DFT results

## tetragonal Sc2MgGeC (space group P4/mmm)
DFT-r2SCAN results
permittivity at 633 nm (ε1): 13
permittivity at 633 nm (ε2): 17

## orthorhombic Nb3Cu4Si4 (space group Immm)
DFT-r2SCAN results
permittivity at 633 nm (ε1): 11
permittivity at 633 nm (ε2): 21

## tetragonal WNi9Si2 (space group P4/mmm)
DFT-r2SCAN results
permittivity at 633 nm (ε1): -6.8
permittivity at 633 nm (ε2): 34

## tetragonal Y5Rh2Ag (space group I4/mcm)
DFT-r2SCAN results
permittivity at 633 nm (ε1): -3.9
permittivity at 633 nm (ε2): 16